Computed values

* WRe3Ru2B9 in P6_3mc: r2SCAN calculated band gap 0.00 eV
* Ag2NiO3 in Cm: HSE06 calculated least direct gap 1.10 eV
* AlRhO3 in P63/mmc: r2SCAN magnetic moment 0.00 μB/atom
* cadmium diphosphide (CdP2) in Pna2_1: r2SCAN formation energy -0.20 eV/atom
* B18O21N4 in R32: HSE06 calculated band gap 7.08 eV
* Sr3Fe2O5Cl2 in I4/mmm: r²SCAN+U magnetic moment 0.00 μB/atom
* Mg2NiBeGe2 in P-4m2, spin-orbit: if heavy: phonons alone in r²SCAN, at 300 K phonon-limited resistivity at 300 K in r2SCAN, with any correction for spin-orbit coupling 15.03 μΩ cm, mean free path of electrons at 300 K in r2SCAN, with any correction for spin-orbit coupling 9.2 nm
* FeIrSb5Te in C2/m: HSE06 calculated least direct gap 0.63 eV, calculated band gap with spin-orbit coupling 0.48 eV